Simulation summary

Within r2SCAN+SOC, GeSiON2 (space group Cm) is found to have a spin splitting of the valence band of 0.00 meV and a conduction-electron spin splitting of 0.00 meV.

ZrCs₂Te₃O₁₂ (space group R3̄m) was studied in r2SCAN+SOC, where its spin splitting of the valence band equals 0.00 meV, its spin-splitting parameter α of the valence band equals 0.00 eV Å, its conduction-electron spin splitting equals 0.00 meV and its CB spin-splitting coefficient α equals 0.00 eV Å.

Within r2SCAN+SOC, C₆H₁₄N₂ (space group P2₁/c) is found to have a spin splitting of the valence band of 0.00 meV, a spin-splitting parameter α of the valence band of 0.00 eV Å, a conduction-electron spin splitting of 0.00 meV and a CB spin-splitting coefficient α of 0.00 eV Å.

Within r2SCAN+SOC, C₁₀H₁₀ClFN₂OS (space group P1̄) is found to have a spin splitting of the valence band of 0.00 meV, a spin-splitting parameter α of the valence band of 0.00 eV Å, a conduction-electron spin splitting of 0.00 meV and a CB spin-splitting coefficient α of 0.00 eV Å.

Within r2SCAN+SOC, TlCs₄SbCl₁₂ (space group I4₁/amd) is found to have a spin splitting of the valence band of 0.00 meV, a spin-splitting parameter α of the valence band of 0.00 eV Å, a conduction-electron spin splitting of 0.00 meV and a CB spin-splitting coefficient α of 0.00 eV Å.

Tl₂KFrCl₈ (space group I4̄) was studied in r2SCAN+SOC, where its spin splitting of the valence band equals 70 meV and its conduction-electron spin splitting equals 0.00 meV.

Within r2SCAN+SOC, C₇H₈CuIN₂O₂ (space group P1̄) is found to have a spin splitting of the valence band of 0.00 meV, a spin-splitting parameter α of the valence band of 0.00 eV Å, a conduction-electron spin splitting of 0.00 meV and a CB spin-splitting coefficient α of 0.00 eV Å.

Li6H5F (space group C2/m) was studied in r2SCAN+SOC, where its spin splitting of the valence band equals 0.00 meV, its spin-splitting parameter α of the valence band equals 0.00 eV Å, its conduction-electron spin splitting equals 0.00 meV and its CB spin-splitting coefficient α equals 0.00 eV Å.

Ba(SCN)2 (space group C2/c) was studied in r2SCAN+SOC, where its spin splitting of the valence band equals 0.00 meV, its spin-splitting parameter α of the valence band equals 0.00 eV Å, its conduction-electron spin splitting equals 0.00 meV and its CB spin-splitting coefficient α equals 0.00 eV Å.

ordered Cs₀.₅Na₀.₅C (space group Pbcm) was studied in r2SCAN+SOC, where its spin splitting of the valence band equals 0.00 meV, its spin-splitting parameter α of the valence band equals 0.00 eV Å, its conduction-electron spin splitting equals 0.00 meV and its CB spin-splitting coefficient α equals 0.00 eV Å.

Within r2SCAN+SOC, ScYRb₂Te₄ (space group P2/m) is found to have a spin splitting of the valence band of 0.00 meV, a spin-splitting parameter α of the valence band of 0.00 eV Å, a conduction-electron spin splitting of 0.00 meV and a CB spin-splitting coefficient α of 0.00 eV Å.

TiCs₂Po₃O₁₂ (space group R3̄m) was studied in r2SCAN+SOC, where its spin splitting of the valence band equals 0.00 meV, its spin-splitting parameter α of the valence band equals 0.00 eV Å, its conduction-electron spin splitting equals 0.00 meV and its CB spin-splitting coefficient α equals 0.00 eV Å.